{"compound": "bare ZnO(10-10) in the wurtzite structure", "system": "ordered monolayer of the sulfonic acid C4H10O3S (R-SO3H → RSO3* + H*, R = butyl, H* on a surface anion), coverage 3.98 molecules nm⁻², 2 per surface cell", "method": "BEEF-vdW on rev-vdW-DF2 geometries", "remark": "this kind of calculation missed its lab check; such changes were mostly too negative", "coating-induced vacuum level shift without band bending [eV]": -0.52}
{"compound": "slab of orthorhombic Hf0.5Zr0.5O2 between the (001) faces of two tungsten electrodes", "system": "added F atom (bonded to 2 Hf at 2.17 to 2.24 Å and 1 W at 2.20 Å; 2.1 Å into the orthorhombic Hf0.5Zr0.5O2 from the electrode's outer plane that the polarization points towards) at F on O's site (2.1 Å into the orthorhombic Hf0.5Zr0.5O2 from the electrode's outer plane that the polarization points towards) in a stack", "method": "PBEsol ΔSCF on r2SCAN geometries", "remark": "atoms' shifts narrowly missed their lab check; one small model of the interface; the oxide's binding energies are probably too high", "F 1s CEBE (zero at E_F, scale calibrated to one measured line) [eV]": 686.16}
{"compound": "one adsorbed Ti atom on a (111)-oriented Al substrate compressed by 1.5% along both in-plane directions", "method": "r2SCAN+rVV10", "remark": "this method missed its lab check on metal adatoms", "E_ads (vs. isolated atom, negative = bound) [eV]": -2.930}
{"compound": "I2* → 2 I* on the Al-terminated (10-11) surface of Ni2Al3", "method": "harmonic transition-state theory on optB88-vdW//rev-vdW-DF2", "remark": "the same calculation in rev-vdW-DF2 missed its lab check on barriers; no saddle, as the path falls straight to the products; a reactant or product has no intact minimum", "log10 k_b (s⁻¹ per site, unit coverages) at 300 °C": -11.9}
{"compound": "β-gallium oxide", "system": "complex formed by a substitutional Mg impurity at the Ga site and a substitutional Ge impurity at the Ga site, charge 0, on the Ga site with 4 O at 1.84 to 1.87 Å and the Ga site with 6 O at 1.94 to 2.07 Å, atom: O with 1 Ge at 1.74 Å, 1 Ga at 1.98 Å and 1 Mg at 2.08 Å, 1.7 Å from the defect", "method": "r2SCAN ΔSCF", "remark": "such values missed their lab check", "oxygen 1s core-electron binding energy minus its value at the same site in the defect-free lattice [eV]": 0.36, "O 1s BE shift referenced to the mean over O sites in the pristine host [eV]": 0.14, "initial-state O 1s binding-energy shift with respect to the corresponding site in the pristine crystal [eV]": 0.20, "ΔE_B(O 1s) due to final-state effects (vs. the same site in the pristine host) [eV]": 0.16}
{"compound": "2H-molybdenum disulfide", "system": "complex formed by a substitutional Cl impurity at the S site and a substitutional C impurity at the S site, 2H polytype, at the measured lattice, charge 0, C3v symmetry, local vibrational mode: the 2nd highest of 2", "method": "HSE", "harmonic vibrational frequency [1/cm]": 601}
{"compound": "the reaction Hf(NH2)Cp2Cl2* → HfCp2Cl2* + NH2* on Hf/N-terminated HfN(100)", "method": "RPBE//rev-vdW-DF2", "remark": "an adsorbate's ring lies on the surface, and has nearly left its metal", "activation energy from the adsorbed reactant [eV]": 0.77}
{"compound": "reaction RhCp(CO)2* → RhCp(CO)* + CO* on Rh(111) precovered with 5.7 CO per nm²", "system": "periodic surface cell of 1.57 square nanometres", "method": "r2SCAN+rVV10//rev-vdW-DF2", "remark": "the same calculation in rev-vdW-DF2 missed its lab check on clean surfaces' barriers; the slab's lower magnetic state isn't used; the clean surface's value is doubtful", "transition-state destabilisation relative to the clean surface, both energies referenced to the gas (positive = less stable) [eV]": -0.32}
{"compound": "(101) surface of α-cristobalite SiO2 with a single-silanol density of 4.9 nm⁻²", "system": "Ge atom (in C10H28GeO2SbSi2; bonded to 2 O and Sb, and to O of the surface) of the adsorbed product of the step O-Ge(OEt)3* + Sb(SiMe3)3 → O-Ge(OEt)2(Sb(SiMe3)2)* + SiMe3(OEt) (earlier: Ge(OEt)4 binds at O-H and loses OEt as EtOH), surface concentration Γ = 0.61 nm⁻²", "method": "r2SCAN on r2SCAN+rVV10 geometries", "remark": "the product may have lower forms", "Q_Bader of Ge (ground state) [e]": 1.70}
{"compound": "β-Si3N4(0001) (NH2: 6.0 nm⁻², NH: 6.0 nm⁻²)", "system": "band of the twist of CH2 bonded to two C (mixed with the bend of NH bonded to two Si; the lower in wavenumber of 2 such; one mode per cell) at the reacting site after the step Ru(chd)(CO)3 → Ru(chd)(CO)2* + CO (chd = 1,3-cyclohexadiene), slab model with a cell area of 1.5 nm²", "method": "GGA-PBEsol", "remark": "such values missed their lab check in r2SCAN+rVV10; the product may have lower forms", "harmonic frequency [1/cm]": 1143}
{"compound": "additional Cl atom in a-Ti37Al27C36", "system": "one simulation cell, preferred (lowest-energy) site, with Ti at 2.46, 2.54, 2.57, 2.75, 2.95 Å, ZPE neglected", "method": "RPBE on rescaled r2SCAN geometries", "remark": "not checked against measurements; a site's energy may be too low, if the glass itself settled; a most stable site has a host atom moved to another place, and a lower one may have been missed; a learned potential made the glass", "solution energy E_s per dissolved atom at the energetically preferred site, from Cl2 gas [eV]": 0.08}
{"compound": "amorphous InGaZnO4 surface with OH at an areal density of 6.9 nm⁻²", "system": "surface O atom (bonded to H and In, and to Ga of the adsorbate; donating an H bond to O; 2.0 Å below the adsorbate-free surface's top heavy atom) beside the adsorbed product of the step O-H* + O-GaEt2* → (O)2GaEt* + C2H6 (earlier: GaEt3 binds at O-H and loses Et as C2H6), surface concentration Γ = 0.86 nm⁻²", "method": "r2SCAN on r2SCAN+rVV10 geometries", "remark": "one small patch, and a learned potential made the glass; the surface is metastable, as it has a lower form; the product may have lower forms", "Q_Bader of O (ground state) [e]": -1.36, "q_Bader(O) with the core hole (hole charge included) [e]": -0.90}
{"compound": "monoclinic hafnium oxide", "system": "complex formed by interstitial Cu and a substitutional S impurity at the O site, most stable geometry for each charge state", "method": "HSE", "remark": "not checked against measurements", "formation energy relative to the unstrained crystal at -1.5% hydrostatic volume strain, charge -1, Fermi energy at the valence band edge [meV]": 408, "formation energy relative to the unstrained crystal at +1.5% hydrostatic volume strain, charge -1, Fermi energy at the valence band edge [meV]": -379, "formation energy at -2% (001) biaxial strain relative to the unstrained crystal, charge state -1, Fermi level at the valence band maximum [meV]": 596, "formation energy at +2% (001) biaxial strain relative to the unstrained crystal, charge state -1, Fermi level at the valence band maximum [meV]": -547, "formation energy change ΔE_form at the VBM for defect charge -1 (uniaxial stress ∥ [100], -1% strain) [meV]": 194, "formation energy change ΔE_form at the VBM for defect charge -1 (uniaxial stress ∥ [100], +1% strain) [meV]": -202}
{"compound": "amorphous In-Ga-Zn-O (In:Ga:Zn = 1:2:1)", "system": "In atom (bonded to 5 O; 3.66 Å from the defect) at an O vacancy holding two H (charge +2; as one H on metal and a hydroxyl; the missing O was bonded to 2 Ga and 1 Zn; nearest metals Ga at 1.7 Å, Zn at 2.1 Å, Ga at 2.9 Å, Ga at 3.1 Å and Zn at 3.3 Å)", "method": "r²SCAN", "remark": "not checked against measurements; a learned potential made the glass; includes a lasting rearrangement of the glass; without the cell's charged background, about 0.2 eV higher per unit of positive charge; with the core hole its sign may differ", "In 1s XPS binding energy shift (initial-state approximation) referenced to the mean of all In sites in the defect-free film [eV]": 0.06, "In 1s binding energy shift without final-state effects, relative to the same atom in the absence of the defect [eV]": -0.02}
{"compound": "aqueous-phase ligand substitution [Ce(C3H3O4)(OH)(H2O)6]²⁺ + C3H2O4²⁻ → [Ce(C3H2O4)2(H2O)4] + 3 H2O", "system": "ligand, in any protonation state: malonate", "method": "LC-ωPBE-D3(BJ)/SMD//B3LYP-D4 with no outer waters", "remark": "the same calculation in ωB97M-V/SMD missed its lab check; the method's mean absolute error on like measurements is 10.4 log units", "base-10 logarithm of the binding constant K at 25 °C": 20.8}
{"compound": "adsorbate-free monoclinic ZrO2(-111) surface", "system": "ordered monolayer of the phosphonic acid C12H11O3P (R-PO(OH)2 → RPO3H* + H*, R = biphenyl-4-yl, H* on a surface anion)", "method": "BEEF-vdW on rev-vdW-DF2 geometries", "remark": "this kind of calculation missed its lab check; at one density or more, a proton has passed between the heads, so the equation gives their average form; at one density or more, protons moved, so the layer isn't quite the equation's product", "optimal packing density in terms of energy per molecule, comparing 2.25 and 4.51 [molecules/nm²]": 2.25}
{"compound": "gas-phase dissociation RhCp(vtms)(CO) → RhCp(vtms) + CO", "system": "vtms: vinyltrimethylsilane", "method": "r2SCAN-D4//ωB97X-D3(BJ)", "remark": "not checked against measurements", "bond strength (BDE, 0 K) [eV]": 2.02}
{"compound": "hexagonal La2O3", "space_group": "P-3m1", "system": "Ge on La's site next to Si on La's site, charge -1, spin 1/2, about C1 symmetry, nucleus: La with 7 O at 2.36 to 2.80 Å, 3.41 Å from the atom with the most spin", "method": "HSE", "remark": "this charge is never the stable one; the isotropic part lacks core polarization", "A_iso(¹³⁹La) [MHz]": -9.28, "anisotropic HF constant b of ¹³⁹La (defined by A∥ = a + 2b) [MHz]": 2.98}
{"compound": "clean Si0.5Ge0.5(100)-p(2×2) with buckled dimers", "system": "C atom (bonded to 2 H, C and Zn; one of 2 alike) of intact adsorbed ZnEt2, surface concentration Γ = 0.82 nm⁻²", "method": "PBEsol ΔSCF on r2SCAN+rVV10 geometries", "remark": "its lab check passed, but had no case like this; one random arrangement of the alloy; at best metastable, as a reacted form is lower", "C 1s core ionization energy (relative to the vacuum level of the surface with no adsorbate, calibrated using one experimental peak) [eV]": 287.95}
{"compound": "(100)-oriented TiO2/SnO2 superlattice in the rutile structure", "system": "7 and 1 cation planes alternating, σ = 0, space group P2, ideal rutile-cell axes, monodomain, T = 0 K, strain held fixed", "method": "GGA-PBEsol", "remark": "the same calculation in r2SCAN+rVV10 missed its lab check; the rutile cell can't hold a distortion that may lower it; functionals disagree on whether it's polar; the cell is polar, so this may be a frozen ferroelectric's response; undoped rutile TiO2 comes out much too soft", "Tr(ε_static)/3": 202, "out-of-plane static dielectric constant": 74.3, "static dielectric tensor component ε_aa": 74.3, "total (electronic + ionic) dielectric constant along b": 145, "static dielectric tensor component ε_cc": 387}
{"compound": "hydroxylated (111)-oriented slab of bixbyite Y2O3 with 3.1 bridged OH groups per nm²", "system": "surface Y atom (bonded to 5 O, and to O of the adsorbate; 1.3 Å below the adsorbate-free surface's top heavy atom) beside the adsorbed product of the step OH* + CF3COOH → O2CCF3* + H2O, surface concentration Γ = 0.52 nm⁻²", "method": "PBEsol ΔSCF on r2SCAN+rVV10 geometries", "remark": "its lab check passed, but had no case like this; the product may have lower forms; less sure for a transition metal in a compound", "ΔE_B(Y 3d5/2) relative to the substrate line [eV]": 0.19}
{"compound": "the reaction CH3NC(CH3)NCH2* → CH3NC(CH3)N* + CH2* on Ni/Si-terminated NiSi(010) (axes b < a < c)", "method": "rev-vdW-DF2", "remark": "not checked against measurements", "reaction energy relative to isolated adsorbed species, without coadsorbate interactions [eV]": -0.15}
{"compound": "gaseous SnMe2I", "system": "name: iododimethyltin", "method": "G0W0@ωB97X-D3(BJ)//ωB97X-D3(BJ)", "remark": "not checked against measurements", "binding energy of occupied level 7, counted from the highest, with levels of like energy grouped [eV]": 10.7, "binding energy of occupied level 8, counted from the highest, with levels of like energy grouped [eV]": 11.0, "binding energy of occupied level 9, counted from the highest, with levels of like energy grouped [eV]": 14.4, "binding energy of occupied level 10, counted from the highest, with levels of like energy grouped [eV]": 14.6, "binding energy of occupied level 11, counted from the highest, with levels of like energy grouped [eV]": 14.7, "binding energy of occupied level 12, counted from the highest, with levels of like energy grouped [eV]": 15.3}
{"compound": "SiH3(NiPr2) on clean Cu(100)", "system": "associative (non-dissociative) adsorption at 0.99 nm⁻²", "method": "r2SCAN+rVV10", "remark": "this method missed its lab check; at best metastable, as a reacted form is lower in r2SCAN+rVV10", "adsorbate binding energy E_b (more negative = stronger binding) [eV]": -1.36}
{"compound": "bare (100) face of TiN", "system": "Cl atom (bonded to Ti of the surface; one of 2 alike) of the adsorbed product of the step TiCl3* → TiCl2* + Cl* (earlier: TiCl4 dissociates at its bond to Cl), surface concentration Γ = 0.86 nm⁻²", "method": "PBEsol ΔSCF on r2SCAN+rVV10 geometries", "remark": "its lab check passed, but had no case like this; the product may have lower forms", "BE(Cl 2p3/2) relative to the Fermi edge with single-line experimental calibration [eV]": 197.91}
{"compound": "second transition state for Si–O bond breaking in SiO2 wet etching by aqueous F⁻ (cluster model Si(OH)2F-OSi(OH)3)", "system": "4 further explicit waters, etchant at 1 mol/L, associative path; at this point: Si-O breaks", "method": "ωB97M-V/SMD//B3LYP-D4", "Wiberg bond order between the central Si and the leaving O": 0.14, "intrinsic atomic orbital (IAO) charge on the Si center [e]": 2.01, "intrinsic atomic orbital (IAO) charge of the departing oxygen [e]": -1.04}
{"compound": "SiH2I2 adsorbed on Si-terminated IrSi(011) (axes b < a < c) precovered with 8.3 I per nm²", "system": "1.57 nm² cell", "method": "rev-vdW-DF2", "remark": "this method missed its lab check on clean surfaces", "adsorption energy ΔE_ads (exothermic negative) [eV]": -0.54}
{"compound": "near-interface O vacancy in GeO2/Ge(111)", "system": "layer: amorphous GeO2, distance from interface 1: 0.6 Å, bonded atoms: 2 Ge", "method": "HSE", "remark": "one site in one model; one charge is only metastable; not converged with the cell's size; this method missed its lab check", "E_t − E_v (+2/0), a-GeO2 [eV]": 2.49, "depth of the (+2/0) defect level below the conduction band edge of amorphous GeO2 [eV]": 2.69}
{"compound": "a-In-Zn-O (cation ratio In:Zn = 2:1)", "system": "O atom (bonded to 4 In at 2.19 to 2.39 Å), melt-quench model no. 3, without defects", "method": "LAK on r2SCAN geometries", "remark": "such values missed their lab check; a learned potential made the glass", "¹⁷O quadrupolar coupling constant C_Q [MHz]": -2.92}
{"compound": "a-In-Ga-O (cation ratio In:Ga = 1:1)", "system": "In atom (with a share of the trapped electrons; neighbours O at 2.12, 2.16, 2.19, 2.34 and 2.38 Å; nearest metal In at 2.77 Å; 2.69 Å from the defect) at interstitial H (charge -1; as a hydroxyl; nearest metals Ga at 2.5 Å, In at 2.5 Å, In at 2.7 Å, In at 2.7 Å and In at 2.8 Å)", "method": "r²SCAN", "remark": "a learned potential made the glass; it may ionize in a larger cell; metals trap two of the electrons, and in HSE06 such forms are almost never as stable as charge +1; includes a lasting rearrangement of the glass", "change in s-orbital occupation in the atomic sphere relative to the same atom in the defect-free structure": 0.12}
{"compound": "zinc blende AlN with B on 4.17% of the cation sites and Lu on 4.17% of the cation sites", "system": "stress-free, one quasi-random Al44B2Lu2N48 cell", "method": "r2SCAN+rVV10", "ECN of N": 3.9, "d_mean(N), bond length [angstrom]": 1.880}
{"compound": "a-Ga-Zn-O (cation ratio Ga:Zn = 1:2)", "system": "Zn atom (bonded to 5 O; 2.76 Å from the defect) at interstitial H (charge -1; as a hydroxyl; nearest metals Ga at 2.5 Å, Zn at 2.6 Å, Zn at 2.7 Å, Zn at 2.8 Å and Ga at 2.8 Å)", "method": "LAK on r2SCAN geometries", "remark": "such values missed their lab check; a learned potential made the glass; metals trap two of the electrons, and in HSE06 such forms are almost never as stable as charge +1; the sign means little, as η is near 1", "QCC C_Q for Zn-67 [MHz]": 19.6}